DFT results

When a Cd atom occupying a N lattice site (CdN) in TiAlN2 in I41/amd, tetragonal (an ordered alloy) is calculated with RPBE on r²SCAN geometries (remark: not checked against measurements), the solution energy of Cd relative to bulk Cd and N2 is 11.55 eV.
We ran PBEsol on a single indium adatom supported on monolayer HfS2 in the 1T phase (unreacted with the surface) (remark: the same calculation in r2SCAN+rVV10 missed its lab check) and found that its single-atom adsorption strength relative to the gas-phase atom (higher = more strongly bound) is 2.51 eV.
When technetium replacing gallium in beta-Ga$_{2}$O$_{3}$ in C2/m, monoclinic (charge +3, spin 1/2, on the Ga site with 4 O at a mean 1.84 Å, about Cs symmetry, nucleus: Ga with 6 O at 1.87 to 2.18 Å, 3.35 Å from the atom with the most spin) is calculated with PBEsol on HSE06 geometries (remark: the isotropic part lacks core polarization), the ⁶⁹Ga isotropic hyperfine coupling is 15.7 MHz and the anisotropic part (A∥ − a_iso)/2 of the ⁶⁹Ga hyperfine interaction is 1.53 MHz.
When Ti on Zr's site next to Y on Zr's site in monoclinic ZrO2 in P21/c (charge 0, spin 1/2, about C1 symmetry, nucleus: Zr with 7 O at 2.01 to 2.35 Å, 2.19 Å from the atom with the most spin) is calculated with HSE06 (remark: a lower, rearranged state exists), the quadrupole interaction constant eQV_zz/h for zirconium-91 is -36.9 MHz, the quadrupolar asymmetry parameter ηQ is 0.27, the spin density integrated over the atom's Voronoi cell is -0.015 electrons, the s-projected spin magnetization within the atom's PAW sphere is -0.002 electrons, the p-projected spin magnetization within the atom's PAW sphere is -0.001 electrons and the d-orbital spin population in the atom's PAW sphere is -0.011 electrons.
When the reaction Si-H + HBr → Si-Br + H2 of one molecule with one Si-H bond in hydrogenated amorphous silicon carbonitride (a-SiCN:H, 21 at.% H, Si46N32C26H28 cell) (mean over 3 typical bonds) is calculated with rev-vdW-DF2 on r²SCAN+rVV10 geometries (remark: the same calculation in r2SCAN+rVV10 missed its lab check on reaction energies; the glass is a bond-switching model; this glass's gap and easiest reactions may be those of defects; many such bonds gave no path), the overall reaction energy from the separated molecule and glass to the reacted glass and gaseous by-product (negative if exothermic) is -0.67 eV.
When polar orthorhombic (Pca21) HfO2 with Na on 6.25% of the cation sites and compensating vacancies on 4.69% of the O sites (stress-free, one quasi-random Hf30Na2O61 cell) is calculated with PBEsol (remark: not checked against measurements), the mean high-frequency relative permittivity is 4.92.
When the reaction Si-O + HBr → Si-Br + H-O of one molecule with one Si-O bond in bond-switching model of amorphous SiO2 at normal density (mean over 3 typical bonds) is calculated with r²SCAN on r²SCAN+rVV10 geometries (remark: barely checked against measurements; the glass is a bond-switching model; probably about 0.2 eV too low, to judge by coupled cluster on molecules; at some sites the attacked bond doesn't fully break; at some sites a higher saddle may lie on the way), the transition-state energy relative to the gas-phase molecule and pristine glass is 2.33 eV and the activation barrier ΔE‡ referenced to the molecule's most stable precursor state at the bond is 1.47 eV.
We ran LC-ωPBE-D3(BJ)/SMD//B3LYP-D4 with no outer waters on the reaction of [Sb(OH)6]⁻ with C2H4O2 in water to give [Sb(C2H3O2)(OH)5]⁻ and H2O (ligand, in any protonation state: acetate) (remark: not checked against measurements, and ωB97M-V/SMD's mean absolute error on binding constants is 9.3 log units) and found that its log Keq at 25 °C is 0.6.